| formula | space group | method | energy separation ΔE to the next valence band [eV] |
|---|---|---|---|
| BaSbO3 | R-3 | r²SCAN | 2.14 |
| V2PbCs2O7 | R-3m | r²SCAN | 0.26 |